Calculated properties

Crystal, Symmetry, System, Method, Result
W2B, I4/mcm, "Al substitutional on B, 1 in 8", HSE06, density of states within about 0.4 eV of the Fermi level 0.409 states/eV per atom
SnTe2, C2/m, "Se substitutional on Te, 1 in 16", HSE06, density of states within about 0.4 eV of the Fermi level 0.493 states/eV per atom
V2Ni9Ge, P4/mmm, "neutral vacancy on the Ni sublattice (site 2 of 4), 48-atom cell", r2SCAN, density of states within about 0.4 eV of the Fermi level 0.837 states/eV per atom; spin polarisation near the Fermi level 39.90 %; net spin moment of the cell 6.428 μB; largest spin moment on one atom 0.813 μB
V2Al3, P4/m, "Cd substitutional on Al (next to 6 Al and 6 V), 1 in 18", HSE06, density of states within about 0.4 eV of the Fermi level 0.421 states/eV per atom